DFT results

At the PET-OMat-S (machine-learned potential) level, KGdCr2O6 (potassium gadolinium chromium oxide) (P4/mmm, tetragonal) ((001) in-plane biaxial strain of -1.5%) shows a strain energy of 3.846 meV/atom and a ⟨σ_∥⟩ (tension positive) of -3.540 GPa.
According to DFT (LDA), orthorhombic perovskite BaTiO3 (remark: doubtful: it includes the strain energy of another functional's geometry) has a total-energy difference E − E_P4mm of -0.14 meV/atom.
At the DFT (PBEsol) level, a 2D sheet of ordered SnS1.8Se0.2 (both in-plane lattice constants changed by +3%) (remark: doubtful) shows an ionization energy of 6.62 eV.
At the DFT (PBEsol) level, MgCuAl4O8 (magnesium copper aluminum oxide) (F-43m, cubic) (remark: doubtful) shows a near-Fermi-level density of states (DOS, window half-width ≈ 0.4 eV) of 0.239 states/eV per atom and a spin polarisation of the electronic states near the Fermi level of -77.07 %.
At the DFT (PBE) level, ordered Ge0.2Si0.8 (R3m, rhombohedral) (uniaxially strained by +2% along [0001]) shows a strain energy of 4.259 meV/atom and a uniaxial stress (tension positive) of 3.274 GPa.
According to DFT (r2SCAN), ordered Cd0.5Zn0.5S (R3m, rhombohedral) has a lattice parameter along the a axis of 3.967 Å, a c-axis lattice parameter of 19.71 Å, a crystal density of 4.486 g/cm3, a ⟨d_NN⟩ of 2.385 Å, a shortest Zn nearest-neighbour distance of 2.320 Å and a distance from Zn to its farthest first-shell neighbor of 2.396 Å.
At the DFT (PBEsol) level, a 2D sheet of MoReSe3S (uniaxial strain of +1.2% parallel to the shortest primitive vector) shows a lattice parameter along the a axis of 6.396 Å, a unit cell dimension b of 11.13 Å, a ⟨d_NN⟩ of 2.455 Å, a vertical height h between the lowest and highest atoms of 3.578 Å, a shortest Se nearest-neighbour distance of 2.487 Å and a distance from Se to its farthest first-shell neighbor of 2.569 Å.
According to rev-vdW-DF2, Ti3S2Se2Te2 (C2/m) (on the lattice of Hf3S2Se2Te2) has a ⟨d_NN⟩ of 2.572 Å and an average nearest-neighbor distance at the 6-coordinate Ti site of 2.633 Å.